Simulation summary

[r²SCAN] Nb2Pd2SiGe [Pmn21]: heat of formation = -0.62 eV atom⁻¹
[r²SCAN] HfZrAg2 [P4mm], (110) surface, 12.1 Å film: work function φ = 4.22 eV
[r²SCAN] Sn₄Cd₃HgS₈ [P-3m1, trigonal]: D_calc = 5.105 g/cm^3, avg. NN distance r_NN = 2.846 angstrom, a = 7.291 angstrom, cell parameter along the c axis = 8.967 angstrom, avg. distance from Hg to its 12 NNs = 3.652 angstrom, avg. distance from Cd to its 12 NNs = 3.652 angstrom
[HSE] lutetium scandate (LuScO₃) [Pnma, orthorhombic], (100) face, 11.3 Å slab: calculated bandgap energy = 4.63 eV
[r²SCAN+SOC] Hf₃MoC₂Si₂ [P3m1, trigonal], neutral molybdenum on the hafnium site (Mo_Hf) (site 3 of 3), 32-atom supercell, referenced to the pure elements: formation energy E_f = 1.60 eV
[PET-OMAD-S (machine-learned potential)] InSbTe4 [C2/m], (100) surface, 11.1 Å film: γ_surf = 0.20 J/m^2
[r²SCAN+rVV10] Ni₂Ge₃O₈ (110) [C2/m, monoclinic], 14.6 Å slab: largest single-site spin moment (m_max) = 1.677 Bohr magnetons
[HSE] Na₄GaI₅ (100) [C2/m, monoclinic], 6.6 Å slab: avg. NN distance r_NN = 2.993 angstrom, film thickness (nucleus to nucleus) = 4.993 angstrom, shortest interatomic distance d_min = 2.942 angstrom
[r²SCAN+SOC] Y₅Bi₄Se [I4/m, tetragonal], neutral vacancy on the yttrium sublattice (V_Y) (next to 4 Bi and 2 Se), cell size N_atoms = 30: average DOS within approximately ±0.4 eV of the Fermi level = 0.201 states/eV per atom
[r²SCAN+rVV10] YPd₉In₂ [P4/mmm, tetragonal], palladium-site copper (Cu_Pd) (site 4 of 4), 1 out of 18 (remark: doubtful: it includes the strain energy of another functional's geometry): ΔE_sub = 0.33 eV
[HSE] Ta₃Pt₄ (110) [I4/mmm, tetragonal], 11.9 Å slab: work function φ = 4.92 eV
[vdW-DF-cx] VRuRh₄ [P2/m, monoclinic]: average DOS within approximately ±0.4 eV of the Fermi level = 1.030 states/eV per atom